Simulation summary

compound  system  method  remark  result
H-terminated Si(001)-(2×1) under +1.5% in-plane strain  neutral Pb atom on Si's site, surface supercell of 2.44 nm²  r²SCAN+rVV10  this method missed its lab check  segregation energy from the ninth atomic layer to the top atomic layer (negative if favourable) -0.06 eV; segregation energy from the ninth atomic layer to the second atomic layer (negative if favourable) -0.27 eV; segregation energy from the ninth atomic layer to the third atomic layer (between the dimer rows) (negative if favourable) -0.36 eV; segregation energy from the ninth atomic layer to the third atomic layer (under a dimer row) (negative if favourable) 0.12 eV; segregation energy from the ninth atomic layer to the fourth atomic layer (between the dimer rows) (negative if favourable) -0.27 eV; segregation energy from the ninth atomic layer to the fourth atomic layer (under a dimer row) (negative if favourable) 0.21 eV
H-terminated 3C-SiC(001)-(2×1)  neutral As atom on Si's site, surface supercell of 1.52 nm²  HSE06-D3(BJ)//r²SCAN+rVV10  r2SCAN+rVV10 missed its lab check; a carrier lies partly on the slab's underside; its electronic state is in doubt  segregation energy from the ninth atomic layer to the top atomic layer (negative if favourable) -0.80 eV; segregation energy from the ninth atomic layer to the third atomic layer (between the dimer rows) (negative if favourable) -0.03 eV; segregation energy from the ninth atomic layer to the third atomic layer (under a dimer row) (negative if favourable) 0.10 eV; segregation energy from the ninth atomic layer to the top atomic layer, with that site's H gone to the gas as ½ H2 (negative if favourable) -2.50 eV
hydrogen-covered Si(001) with a (2×1) reconstruction  neutral Sb atom on Si's site, simulation cell of area 2.36 nm²  r²SCAN+rVV10  this method missed its lab check; a state is metallic, and so sensitive to the k-mesh  segregation energy from the ninth atomic layer to the top atomic layer (negative if favourable) 0.35 eV; segregation energy from the ninth atomic layer to the second atomic layer (negative if favourable) -0.07 eV; segregation energy from the ninth atomic layer to the third atomic layer (between the dimer rows) (negative if favourable) -0.06 eV; segregation energy from the ninth atomic layer to the third atomic layer (under a dimer row) (negative if favourable) 0.10 eV; segregation energy from the ninth atomic layer to the fourth atomic layer (between the dimer rows) (negative if favourable) -0.07 eV; segregation energy from the ninth atomic layer to the fourth atomic layer (under a dimer row) (negative if favourable) 0.15 eV
clean strained-Si (001) surface (2×1, +1.5% in-plane strain)  neutral Ga atom on Si's site, surface supercell of 2.44 nm²  rev-vdW-DF2//r²SCAN+rVV10  r2SCAN+rVV10 missed its lab check; a bare dimer is flat rather than buckled in some state; may include the trapping of the dopant's carrier; on this stretched face a flat dimer may be lower  segregation energy from the ninth atomic layer to the top atomic layer (negative if favourable) -1.08 eV; segregation energy from the ninth atomic layer to the second atomic layer (negative if favourable) -0.57 eV; segregation energy from the ninth atomic layer to the third atomic layer (between the dimer rows) (negative if favourable) -0.24 eV; segregation energy from the ninth atomic layer to the third atomic layer (under a dimer row) (negative if favourable) -0.51 eV; segregation energy from the ninth atomic layer to the fourth atomic layer (between the dimer rows) (negative if favourable) -0.21 eV; segregation energy from the ninth atomic layer to the fourth atomic layer (under a dimer row) (negative if favourable) -0.02 eV
H-terminated Si(001)-(2×1) under −1.5% in-plane strain  neutral Bi atom on Si's site, surface supercell of 2.29 nm²  RPBE//r²SCAN+rVV10  r2SCAN+rVV10 missed its lab check; the dopant has lost some of that site's bonds  segregation energy from the ninth atomic layer to the top atomic layer (negative if favourable) -0.24 eV
adsorbate-free Ge(001)-(2×1)  neutral S atom on Ge's site, surface supercell of 1.28 nm²  HSE06-D3(BJ)//r²SCAN+rVV10  r2SCAN+rVV10 missed its lab check; its electronic state is in doubt; may include the trapping of the dopant's carrier  segregation energy from the ninth atomic layer to the top atomic layer (negative if favourable) -3.21 eV; segregation energy from the ninth atomic layer to the second atomic layer (negative if favourable) -1.67 eV; segregation energy from the ninth atomic layer to the third atomic layer (between the dimer rows) (negative if favourable) -0.55 eV; segregation energy from the ninth atomic layer to the third atomic layer (under a dimer row) (negative if favourable) -1.33 eV; segregation energy from the ninth atomic layer to the fourth atomic layer (between the dimer rows) (negative if favourable) -0.32 eV; segregation energy from the ninth atomic layer to the sixth atomic layer (negative if favourable) -0.22 eV